First-principles data

| formula | space group | functional | resistivity–mean free path product along the worst axis [×10⁻¹⁶ Ω m²] |
|---|---|---|---|
| WGe₂ | I4/mmm, No. 139 | r2SCAN | 41.3 |
| Sc6P5S | C2/m | r2SCAN | 29.9 |